First-principles data

NbSeTe, sheet, parallel-stacked bilayer, Se on top of Te by PBE+D3(BJ) → average DOS within approximately ±0.2 eV of the Fermi level 1.035 states/eV per atom, interlayer binding energy of the bilayer 0.405 J/m²
H7Hf2OZr2 [Cmm2], m/n superlattice, m = 1, n = 1 by SCAN (remark: doubtful) → average DOS within approximately ±0.4 eV of the Fermi level 0.283 states/eV per atom
Ni2PtRuSi4 [Pm] by PBEsol → avg. distance from Si to its 6 NNs 2.413 Å
BiSbTe3, sheet, two layers, parallel, Te over Te by r²SCAN (remark: doubtful) → ionization energy 5.09 eV
ordered ZnSe0.5S0.5 [Cm] by r²SCAN → heat of formation -0.90 eV atom⁻¹
CoNi4 [I4/m] by PBEsol → average DOS within approximately ±0.4 eV of the Fermi level 1.334 states/eV per atom, near-EF spin polarization -65.13 %, largest local magnetic moment (spin contribution) 1.705 Bohr magnetons
ordered Sn0.5Ge0.5Se0.25S0.25Te0.5 [Pm], m/n superlattice, m = 2, n = 2 by r²SCAN (remark: doubtful: it includes the strain energy of another functional's geometry) → heat of formation -0.17 eV atom⁻¹
Ga2NP [R3m] by PBE → heat of formation -0.17 eV atom⁻¹
STeW, sheet, bilayer, 180° twist, S on top of W by r2SCAN+rVV10 (remark: doubtful: the gap is so narrow that the bands may be crossed or inverted) → theoretical electronic band gap 0.12 eV
Cl2InY, sheet, double layer, interlayer rotation 180°, Cl–Cl eclipsed across the interface by PBE+D3(BJ) (remark: doubtful) → work function 4.59 eV
Bi2Se2Te, sheet, parallel bilayer, Se-on-Se stacking by PBE+rVV10L → ionization energy 5.66 eV
Sc2TaNbRu2Fe2 [P4mm], 1 + 1 superlattice by SevenNet-l3i5 (machine-learned potential) → atomic volume 15.5 Å^3/atom
ordered Zr0.5Ti0.5TaW [Pmma], m/n superlattice, m = 1, n = 1 by PET-OMAD-S (machine-learned potential) → heat of formation 0.17 eV atom⁻¹
FeHfNi [P-4m2], m/n superlattice, m = 2, n = 2 by PBE → atomic volume 13.9 Å^3/atom
Li2Ag3Au3 [P-3m1], 2 + 2 superlattice by PBEsol → heat of formation -0.26 eV atom⁻¹
ordered Ta0.5Nb0.5N [Pmm2], m/n superlattice, m = 2, n = 2 by LDA → theoretical electronic band gap 0.42 eV